DFT results

## TaNbPd [P4/nmm]
MACE-MPA-0 (machine-learned potential) results
single-crystal elastic constant C44: 65.93 GPa
Poisson's ratio (Voigt–Reuss–Hill average): 0.343
longitudinal sound velocity vl (polycrystalline): 4.855 km/s
transverse acoustic velocity vT in polycrystalline form: 2.372 km/s
θD from elastic constants: 308.2 K

## Pb₂HgF₆ [Immm], (1 1 0) slab, film thickness 10.0 Å
HISS+SOC results
EA: 3.19 eV

## Ca₄Mg₃H₁₄ [P31m], neutral missing Mg atom (v_Mg), 63 atoms/cell
DFT-LDA results
calculated maximum bandgap in the neighbourhood of the Fermi energy: 2.104 eV
calculated energy gap between occupied and unoccupied states: 2.104 eV

## PdNi₂Ge₂Si [P4mm]
DFT (PBEsol) results
electronic density of states near the Fermi level (within about 0.4 eV): 0.445 states/eV per atom
G_VRH: 49.00 GPa
E_Hill: 132.5 GPa
single-crystal elastic constant C11: 193.3 GPa
single-crystal elastic constant C12: 107.2 GPa
single-crystal elastic constant C13: 122.9 GPa

## Ge3Si [P21/m], neutral Si vacancy, under +2% of biaxial strain in the (001) plane ({10-10} on the underlying hexagonal axes), 32-atom cell, Ge-rich
DFT (r2SCAN) results
remark: doubtful: it includes the strain energy of another functional's geometry
E_f: 3.21 eV

## CrB-type LaGa [Cmcm], (100) surface, 6.7 Å film
DFT (PBEsol) results
electronic density of states near the Fermi level (within about 0.2 eV): 1.264 states/eV per atom

## Y2Sc3AlN6 [Pm]
hybrid DFT (HSE06) results
calculated maximum bandgap in the neighbourhood of the Fermi energy: 1.103 eV
calculated energy gap between occupied and unoccupied states: 1.103 eV

## ordered Zr₀.₅Ti₀.₅N [P3m1], C incorporated on the N sublattice (C_N) (site 2 of 6), 5.56% C substitution
DFT (PBEsol) results
electronic density of states near the Fermi level (within about 0.4 eV): 0.352 states/eV per atom

## LaRhPtAl2 [P4/nmm], (100) surface, 6.5 Å film
DFT (PBEsol) results
remark: doubtful
electronic density of states near the Fermi level (within about 0.2 eV): 0.761 states/eV per atom

## Rb2NaRhF6 [Fm-3m], (110) surface, 12.0 Å film
HISS results
calculated band gap: 5.29 eV

## Rh₂B [Pnma], (0 1 0) slab, film thickness 7.5 Å
SG4 results
remark: doubtful: it includes the strain energy of another functional's geometry
surface energy: 2.36 J m⁻²

## Sc₃Rh₄Cu [R3̄m]
DFT (PBEsol) results
compression modulus: 163 GPa